InAlP2 (space group P-4m2), P on Al's site / r2SCAN with HSE06 band edges / zero phonon line (hole capture at charge 0): 1.27 eV / relaxation energy (hole capture at charge 0): 0.27 eV / mean phonon energy (hole capture at charge 0): 36 meV / lower bound on the Huang Rhys factor (hole capture at charge 0): 7.5 / classical barrier to nonradiative capture (hole capture at charge 0): 0.93 eV / emission peak if radiative (hole capture at charge 0): 1.00 eV
U2Co2In (space group P4/mbm), (110) surface, ending in half a plane of In over U / r2SCAN meta-GGA / work function: 3.69 eV